DFT results

Compound; Functional; Remark; E_ad from the free atom, after surface incorporation or rearrangement [eV]
a single Co adatom on bare GaN(10-10); r2SCAN+rVV10; "this method missed its lab check on metal adatoms; functionals disagree on its spin; one such structure, met by chance"; -3.401
one Mo adatom at the triangular-microfaceted B step of the Ag(111) surface; r2SCAN+rVV10; "this method missed its lab check on metal adatoms; one such structure, met by chance"; -2.898
a single Cr adatom on bare InAs(110); r2SCAN+rVV10; "this method missed its lab check on metal adatoms; one such structure, met by chance"; -2.367
isolated Ru adatom at a close-packed step edge of Ni(100); RPBE; "the same calculation in r2SCAN+rVV10 missed its lab check on metal adatoms; one such structure, met by chance"; -5.022
a single Cu adatom on Ta(110) with Zn in a quarter of its top layer; r2SCAN+rVV10; "this method missed its lab check on metal adatoms; the added element's arrangement is assumed; one such structure, met by chance"; -4.064
one Zr adatom at the triangular-microfaceted B step of the Pd(111) surface; PBEsol; "the same calculation in r2SCAN+rVV10 missed its lab check on metal adatoms; the program warned about an electronic state; one such structure, met by chance"; -9.726
single Ni adatom on uncoated GaAs(110); r2SCAN+rVV10; "this method missed its lab check on metal adatoms; one such structure, met by chance"; -3.718
a single W adatom at a close-packed step of Ir(100); r2SCAN+rVV10; "this method missed its lab check on metal adatoms; one such structure, met by chance"; -8.528
a single Mo adatom on Al(111) with Ge in a quarter of its top layer; r2SCAN+rVV10; "this method missed its lab check on metal adatoms; functionals disagree on its spin; the added element's arrangement is assumed; one such structure, met by chance"; -5.815
Y/Au(100) (single adatom); r2SCAN+rVV10; "this method missed its lab check on metal adatoms; one such structure, met by chance"; -6.803
Co/β-Si3N4(0001) (single adatom, clean surface); r2SCAN+rVV10; "this method missed its lab check on metal adatoms; the surface is metastable, as it has a lower form; one such structure, met by chance"; -4.633